Crystal & Space group & Case & Functional & Remark & Result \\
\hline
alpha-aluminum oxide & - & Ta substituting for Al (TaAl), charge q = 0, 2S = 2, n_def = 1×10²⁰ cm⁻³, direction-averaged & PBEsol (partly with r2SCAN force constants) + T-matrix and Boltzmann transport & the same calculation in r2SCAN missed its lab check; leaves out scattering by the defect's spin or reorientation; may not be converged in the phonon mesh; sensitive to a small gap between the defect's levels & lattice thermal conductivity κL at room temperature in the mass-only approximation for defect scattering 26.0 W/m-K; κ_lat at room temperature with the defect modeled as a pure force-constant perturbation 28.7 W/m-K \\
titanium disilicide & Fddd & zinc atoms randomly occupying silicon lattice sites, 2.9 defects per 100 lattice sites, i.e. 4% of the Si sublattice & r2SCAN on PBEsol geometries & - & estimated relative weight of Ti states in the Fermi-level PDOS 82 %; estimated relative weight of Si states in the Fermi-level PDOS 16 %; estimated relative weight of Zn states in the Fermi-level PDOS 2 % \\
glassy GeSe & - & reaction Ge-Se + CH3OH → Ge-OCH3 + H-Se of one molecule with one Ge-Se bond, at one 2.41 Å bond picked for a low transition state and for a low product, with the attacked Ge bonded to 1 Se and 3 Ge, and the leaving Se to 2 Ge at an angle of 113° to the bond & transition-state theory on r2SCAN+rVV10 & not checked against measurements; a learned potential made the glass; the attacked bond doesn't fully break; no tunnelling or back reaction & log10 of the pre-exponential factor in s⁻¹ at 900 °C, including the zero-point contribution 13.2 \\
HF/H3O⁺ cleavage of the Si-O bond in Si(CH2CH2CF3)(OH)2-OSiH3, a cluster model of a low-k film or silane monolayer, in aqueous solution & - & 3 more waters included explicitly, 1 mol dm⁻³ etchant with its components already associated, proceeds associatively & ωB97M-V/C-PCM//B3LYP-D4 & this method missed its lab check; in ωB97M-V/SMD it lies below a neighboring minimum, so is no barrier from that side & free energy of the third activated complex (H transfer) relative to the sum of the individual reactant free energies at 25 °C 42.8 kJ mol⁻¹ \\
transition state for protolytic elimination of CH4 from Al(CH3)2Cl + CH3CH(CH3)OH to form Al(CH3CH(CH3)O)(CH3)Cl in the gas phase & - & singlet pathway & ωB97X-D3(BJ) & - & H···C separation in the nascent bond 1.46 Å; Mayer bond index for the forming H-C bond 0.40 \\
one N atom on free-standing monolayer h-BN with a divacancy & - & at the transition state for passing through & r2SCAN+rVV10 & bonds of the sheet break open; the top is no saddle, but the path's highest minimum; changing places with one of the sheet's atoms may be far easier & d⊥ from the sheet midplane 0.25 Å; partial charge on N (Bader) -1.59 e; magnetic moment in the PAW sphere of N 0.61 Bohr magnetons; d_min(guest N–sheet B) 1.40 Å; maximum atomic displacement in the sheet 0.49 Å; E_def(sheet) 0.77 eV \\
a shorted capacitor of polar (Pca21) Hf0.5Zr0.5O2 (001) between O-ended IrO2(100) electrodes & - & 8 cation planes thick, ordered alloy, rutile IrO2 strained to fit the film, abrupt single-domain model, polarization counted from cubic fluorite, with 1 O removed for each outermost cation at its top interface, polarized toward the top interface & spin-polarized r2SCAN+rVV10 on geometries relaxed without spin & not checked against measurements; some inner layers became tetragonal or distorted; an electrode reconstructed; the reference film became distorted at an interface; includes any change in the interface's reconstruction & uncorrected ΔE_red (stoichiometric → reduced interface, vs. O2 at 0 K) 3.68 eV per O removed \\
an extra Ag atom in amorphous GeSe2 & - & charge -1, Fermi level at mid-gap, mean over cells' lowest sites & r2SCAN+rVV10 on r2SCAN geometries & not checked against measurements; a learned potential made the glass; the guest binds to a flaw of the glass in some cells & solution energy relative to bulk Ag -0.13 eV; solution energy relative to a free Ag atom -3.30 eV \\
O-precovered Ru(0001) (0.25 ML, hcp sites, 2×2) & - & N atom (bonded to 2 C and Hf; N-C 1.40 to 1.46 Å, N-Hf 2.11 Å; one of 3 alike) of intact adsorbed Hf(NEt2)4, adsorbate coverage of 0.57 per nm² & PBEsol ΔSCF on r2SCAN+rVV10 geometries & its lab check passed, but had no case like this & N 1s core-level binding energy relative to EF (calibrated against one experimental peak) 397.43 eV \\
polar-oriented GaN with SiO2 overlayers & - & O atom (bonded to 1 Si at 1.54 Å and 1 Ga at 1.85 Å with an angle of 155°; 2.6 Å from the defect's centre; 1.0 Å into the amorphous SiO2 from the interface at the Ga face (0001) of GaN) at an O vacancy (charge +2; 0.7 Å into the amorphous SiO2 from the interface at the Ga face (0001) of GaN) in a stack & r2SCAN ΔSCF on HSE06 geometries & atoms' shifts narrowly missed their lab check; one small model of the interface & O 1s binding energy shift relative to the average inside the defect-free amorphous SiO2 0.86 eV \\
bare CoSi2(111), ending in a Si-Co-Si trilayer & - & C atom (in C4CoO4; bonded to O and Co; C-O 1.14 Å, C-Co 1.78 Å; one of 4 alike) of reacted Co2(CO)8 (split into 2 × C4CoO4 (on Co and Si)), coverage 0.91 per nm² & RPBE ΔSCF on r2SCAN+rVV10 geometries & not checked against measurements; other products may be lower & core-level C 1s binding-energy shift (relative to C bonded to O and Co in gaseous Co2(CO)8, a mean over 6 such atoms, after adding the adsorbate-free surface's work function) -1.95 eV \\
a-In-Zn-O (cation ratio In:Zn = 5:1) & - & O atom (bonded to 4 In; 3.71 Å from the defect) at interstitial H (charge -1; as H on metal; nearest metals In at 1.8 Å, In at 2.3 Å, In at 2.4 Å, In at 3.6 Å and In at 3.7 Å) & DFT-r2SCAN & such values missed their lab check; a learned potential made the glass; usually not the lowest form at this charge; includes a lasting rearrangement of the glass & ¹⁷O C_Q 2.46 MHz; ηQ 0.54 \\
gas-phase dissociative electron attachment e⁻ + MoCl3(NMe2) → MoCl2(NMe2) + Cl⁻ & - & - & CCSD(T)//ωB97X-D3(BJ) & not checked against measurements & thermochemical reaction threshold ΔE(0 K) -0.13 eV \\
diamond-cubic Ge & Fd-3m & interstitial F next to interstitial O, at the measured lattice, charge +1, Cs symmetry, local vibrational mode: the 2nd highest of 4 & DFT-PBEsol & - & harmonic frequency calculated in the 64-atom host supercell with one k-point 527 1/cm \\
aluminum-doped HfO2 in the polar Pca2_1 phase, Al on 12.5% of cation sites with compensating V_O on 3.12% of O sites & - & biaxially strained (-2%) (111) film, single Hf28Al4O62 SQS, coherent polarization reversal through the tetragonal structure & DFT-PBEsol & the same calculation in r2SCAN+rVV10 missed its lab check; a more distorted form of the stress-free polar phase is lower; the tetragonal structure is distorted; real films switch at far lower fields & intrinsic Ec from the steepest slope of the path (forward) 11.4 MV/cm; intrinsic coercive field from the maximum slope of the switching path, backward 21.5 MV/cm \\
NiAl & Pm-3m & adsorbed atomic N on the (110) surface, unreconstructed, with the step along [1-11], on the vicinal (5 4 -1) surface with terraces 10.5 Å wide, one N per 9.9 Å of step & DFT-PBEsol & the same calculation in r2SCAN+rVV10 missed its lab check & step binding energy (most stable step site vs. most stable terrace site, positive if the step is favored) 0.15 eV; change in step line energy upon N segregation from the terrace to the step edge -15 meV/Å; base-10 logarithm of the occupation of the most favourable step site relative to the most favourable terrace site (dilute Boltzmann approximation, 25 °C) 2.6; base-10 logarithm of the occupation of the most favourable step site relative to the most favourable terrace site (dilute Boltzmann approximation, 200 °C) 1.6; base-10 logarithm of the occupation of the most favourable step site relative to the most favourable terrace site (dilute Boltzmann approximation, 400 °C) 1.1 \\
α-Ga2O3 (R-3c) with Hf on 6.25% of the Ga sites (2.6×10²¹ cm⁻³) & - & periodic array of neutral dopants, at the undoped r2SCAN lattice, no spin-orbit coupling & HSE06 on r2SCAN geometries & not checked against measurements & average energy of the resonant Hf d level in the conduction band (VBM = 0) 7.46 eV; lower edge of the resonant Hf d level in the CB with respect to the VBM 7.26 eV; upper edge of the Hf d level in the conduction band relative to the VBM 7.70 eV; filling fraction of the Hf d band within the conduction band 0.0 %; Hf contribution to the Hf d-derived level in the conduction band 60 % \\
monoclinic hafnia & P21/c & La–C complex (LaHf–CO), charge 0, spin 1/2, on the O site with 4 Hf at a mean 2.20 Å, about C1 symmetry, nucleus: C with 1 O at 1.40 Å, 3 Hf at 2.13 to 2.49 Å and 1 La at 2.56 Å, part of the defect and with the most spin & DFT-HSE06 & - & carbon-13 contact hyperfine coupling 38.7 MHz; ¹³C anisotropic hyperfine parameter b (A∥ = a + 2b) 55.5 MHz; spin-up minus spin-down electron count in the atom's Voronoi cell 0.595 electrons; local s-channel spin population (PAW-sphere projection) 0.015 electrons; p-orbital spin population in the atom's PAW sphere 0.293 electrons \\
amorphous 1:1:4 indium-gallium-zinc oxide & - & O atom (bonded to 1 In, 1 Ga and 1 Zn at 1.84 to 2.11 Å), no defects, quench #6 & LAK on r2SCAN geometries & such values missed their lab check; a learned potential made the glass & ¹⁷O C_Q 3.82 MHz \\
NH2NH on Ir(211) with 1.6 hfac nm⁻² preadsorbed & - & 1.82 nm² cell, hfac: hexafluoroacetylacetonate & r2SCAN+rVV10//rev-vdW-DF2 & the same calculation in rev-vdW-DF2 missed its lab check on clean surfaces; the clean surface's cell may differ in width & weakening of adsorption relative to the clean surface (positive if weaker) -0.08 eV \\
quartz (silicon dioxide) & P3221 & Sn–Hf complex (SnSi–HfSi), charge -1, spin 1/2, about C1 symmetry, nucleus: Sn with 4 O at 1.99 to 2.06 Å, part of the defect and with the most spin & PBEsol on HSE06 geometries & a lower, rearranged state exists & spin-up minus spin-down electron count in the atom's Voronoi cell 0.420 electrons \\
Si(100)-(2×1):Cl with one Cl per dimer atom & - & etch step ClF3(g) → ClF (near the surface, with no covalent bond to it) + F (held as an anion, near the surface but with no covalent bond to it) + F (on the site's own Si), with the surface's Si-Si parted (the first reaction of ClF3 near the Si-Si dimer bond of (*Si)2(*SiCl)SiCl), 1.18 nm² surface cell & r2SCAN+rVV10 & this method missed its lab check on barriers; a spin crossing wasn't calculated; another bond may react more easily; the path was followed in a higher electronic state & reaction barrier measured from the adsorbed initial state 0.27 eV; barrier height relative to the separated reactants -0.03 eV; activation energy of the reverse reaction 0.81 eV; overall Ea (max. rise from any state to a later state) 0.27 eV \\
gas-phase protolysis Mo(CH2CHCH2)Cp(CO)2 + (CH3)2NNH2 → Mo(CH3N(CH3)NH)Cp(CO)2 + CH3CHCH2 & - & - & r2SCAN-D4//ωB97X-D3(BJ) & the same calculation in ωB97M-V missed its lab check on activation energies & ΔH‡(298 K) relative to separated reactants on the singlet surface 90.1 kJ mol⁻¹ \\
wurtzite aluminum nitride & - & vacancy–Hf complex (VN–HfAl), charge +1, spin 1/2, about Cs symmetry, nucleus: N with 4 Al at 1.88 to 1.91 Å, 3.57 Å from the atom with the most spin, mean of 2 alike & DFT-HSE06 & - & ¹⁴N Fermi contact hyperfine constant 5.72 MHz; dipolar hyperfine coupling T of ¹⁴N (A∥ = A_iso + 2T) 0.76 MHz; ¹⁴N NQCC 0.46 MHz; quadrupolar asymmetry parameter ηQ 0.18; spin-up minus spin-down electron count in the atom's Voronoi cell 0.015 electrons; local s-channel spin population (PAW-sphere projection) 0.002 electrons \\